Computed values

With RPBE-D3//r²SCAN+rVV10, we obtain for Hf(OMe)4 adsorbed on amorphous SiO2 with 2.1 OSiMe3 and 2.1 OH per nm² (coverage 0.69 per nm², reacted: HfC4H13O4 (with H from the surface, on O)) (remark: not checked against measurements; one small patch, and a learned potential made the glass; counts from the monomer, though the vapour can be largely dimers; the surface is metastable, as it has a lower form; other products may be lower) a reactive adsorption energy from the gas (negative if exothermic) of -1.09 eV.
With RPBE//PBE0-D3(BJ), we obtain for the gas-phase reaction CH3NHCH2CH2N(CH3)CH3 → CH3N(CH2)CH3 + CH3NHCH2 (remark: not checked against measurements) a reaction enthalpy at 298 K of 235.7 kJ/mol.